DFT results

r²SCAN+rVV10 gives LaB3N4 (P-62c) a modulus of elasticity in shear of 164 GPa and an elastic modulus (E) of 404 GPa. DFT-r2SCAN gives NaSi6N4 (Cc) a modulus of elasticity in shear of 90 GPa and an elastic modulus (E) of 222 GPa. DFT-r2SCAN predicts that orthorhombic HfIr (Cmcm) has a modulus of elasticity in shear of 76 GPa and an elastic modulus (E) of 204 GPa. DFT-r2SCAN predicts that tetragonal MnN (P4/mmm) has a modulus of elasticity in shear of 115 GPa and an elastic modulus (E) of 285 GPa.